When MgZnGe2O6 (R3, rhombohedral) is calculated with MACE-MPA-0 (machine-learned potential), the lowest optical phonon at the zone centre (negative if imaginary) is 120.9 cm⁻¹.
When TiTa (Cmmm, orthorhombic) (+1.2% uniaxial strain along [100]) is calculated with EAM (force field), the lowest optical phonon at the zone centre (negative if imaginary) is 74.50 cm⁻¹.
When KLaZrRuO6 (F-43m, cubic) is calculated with MACE-MPA-0 (machine-learned potential), the lowest optical phonon at the zone centre (negative if imaginary) is -184.6 cm⁻¹.
We ran EAM (force field) on TiAgAl2 (Fm-3m, cubic) and found that its lowest optical phonon at the zone centre (negative if imaginary) is 129.8 cm⁻¹.
When SrFCl (F-43m) is calculated with DFT (LDA), the lowest optical phonon at the zone centre (negative if imaginary) is 121.5 cm⁻¹.
We ran DFT (LDA) on InBN2 (P-4m2, tetragonal) (+1% uniaxial strain along [110]) and found that its lowest optical phonon at the zone centre (negative if imaginary) is 253.1 cm⁻¹.
We ran PET-OMAD-S+D3(BJ) (machine-learned potential) on InTe (indium monotelluride) (P6_3/mmc, hexagonal) (-1.2% biaxial strain in the (0001) plane) and found that its lowest optical phonon at the zone centre (negative if imaginary) is 19.38 cm⁻¹.
We ran EAM (force field) on C15 ZrW2 (-3.6% biaxial strain in the (001) plane, other dimensions held) and found that its lowest optical phonon at the zone centre (negative if imaginary) is 79.78 cm⁻¹.
When PbSiCSn (P3m1, trigonal) is calculated with PET-OMat-S (machine-learned potential), the lowest optical phonon at the zone centre (negative if imaginary) is 20.10 cm⁻¹.
We ran non-SCC DFTB (tight binding) on low quartz (silicon dioxide) (at 10 GPa) and found that its lowest optical phonon at the zone centre (negative if imaginary) is 140.6 cm⁻¹.
When Ga2PAs (Pmn2_1, orthorhombic) (+1% biaxial strain in the (001) plane) is calculated with GFN1-xTB (tight binding), the lowest optical phonon at the zone centre (negative if imaginary) is 63.38 cm⁻¹.
We ran MACE-MPA-0 (machine-learned potential) on InGaAlP3 (P3m1, trigonal) and found that its lowest optical phonon at the zone centre (negative if imaginary) is 63.79 cm⁻¹.
When Pt2Au (P-3m1) (on the lattice of Pt2Pd) is calculated with SevenNet-l3i5 (machine-learned potential), the lowest optical phonon at the zone centre (negative if imaginary) is 62.04 cm⁻¹.
When trigonal Te (P3121) (at 3 GPa) is calculated with vdW-DF-C09, the lowest optical phonon at the zone centre (negative if imaginary) is 67.08 cm⁻¹.
We ran PET-OMAD-S (machine-learned potential) on HfTiO4 (I-4m2) (+2% uniaxial strain along [001], other dimensions held) and found that its lowest optical phonon at the zone centre (negative if imaginary) is -97.27 cm⁻¹.
We ran DFT-PBEsol on B2 RuAl (Pm-3m) (-1.2% uniaxial strain along [110]) and found that its lowest optical phonon at the zone centre (negative if imaginary) is 315.1 cm⁻¹.
We ran PET-MAD-S 1.6 (machine-learned potential) on InAlSb2 (P3m1) (+0.75% uniaxial strain along [11-20]) and found that its lowest optical phonon at the zone centre (negative if imaginary) is 40.94 cm⁻¹.
We ran PET-OMAD-S (machine-learned potential) on a nanosheet of GaP (gallium(III) phosphide) and found that its lowest optical phonon at the zone centre (negative if imaginary) is -48.81 cm⁻¹.
We ran SevenNet-0 (machine-learned potential) on SnSi5C3Ge3 (Cm, monoclinic) and found that its lowest optical phonon at the zone centre (negative if imaginary) is 56.82 cm⁻¹.
When GaAlAsSb (Pmm2, orthorhombic) (-1% biaxial strain in the (001) plane) is calculated with DFT (LDA), the lowest optical phonon at the zone centre (negative if imaginary) is 63.74 cm⁻¹.
When CaTiO3 (calcium titanium oxide) (P4mm, tetragonal) is calculated with DFT-PBEsol, the lowest optical phonon at the zone centre (negative if imaginary) is 134.8 cm⁻¹, the mean electronic relative permittivity is 5.541, the long-wavelength refractive index (mean over directions) is 2.354 and the birefringence (extraordinary less ordinary index) is -0.129. As measured, CaTiO3 (Pnma) has an electronic permittivity of 6 (300 K). As measured, CaTiO3 (perovskite, Pnma) has a refractive index of 2.4 (at 589 nm, mean index, synthetic) and a size of the birefringence of 0.017 (at 589 nm).
We ran PET-OMAD-S (machine-learned potential) on Ca4NSbBr2 (I-4m2) and found that its lowest optical phonon at the zone centre (negative if imaginary) is -198.1 cm⁻¹.
We ran Stillinger-Weber (force field) on Zn2STe (P3m1, trigonal) and found that its lowest optical phonon at the zone centre (negative if imaginary) is 84.84 cm⁻¹.
When Ga2B4N3P3 (Amm2, orthorhombic) is calculated with PET-OMAD-S+D3(BJ) (machine-learned potential), the lowest optical phonon at the zone centre (negative if imaginary) is -142.4 cm⁻¹.
We ran DFT (LDA) on fluorite-type nickel disilicide and found that its lowest optical phonon at the zone centre (negative if imaginary) is 314.6 cm⁻¹.
When B2 AuZn (-3.6% biaxial strain in the (001) plane, other dimensions held) is calculated with SevenNet-0 (machine-learned potential), the lowest optical phonon at the zone centre (negative if imaginary) is 129.3 cm⁻¹.
When LaCu2Si (R-3m, rhombohedral) is calculated with PET-OMat-S (machine-learned potential), the lowest optical phonon at the zone centre (negative if imaginary) is 105.9 cm⁻¹.
We ran DFT-PBEsol on KNbH3 (Pm-3m, cubic) (+1% biaxial strain in the (111) plane) and found that its lowest optical phonon at the zone centre (negative if imaginary) is 176.1 cm⁻¹.
We ran DFT-PBE on Mg2ZrSnO6 (P4/mmm, tetragonal) and found that its lowest optical phonon at the zone centre (negative if imaginary) is -248.8 cm⁻¹.
We ran DFT-PBE on Li2Pb (Fd-3m, cubic) and found that its lowest optical phonon at the zone centre (negative if imaginary) is -77.00 cm⁻¹.
We ran DFT-PBEsol on HfZrO4 (HZO) (P-4m2, tetragonal) (+2.4% uniaxial strain along [001], other dimensions held) and found that its lowest optical phonon at the zone centre (negative if imaginary) is 72.31 cm⁻¹ and its mean electronic relative permittivity is 5.311.
We ran DFT-r2SCAN on Ba4Zr3SnO12 (P4/mmm) (-1% biaxial strain in the (001) plane) and found that its lowest optical phonon at the zone centre (negative if imaginary) is 64.64 cm⁻¹.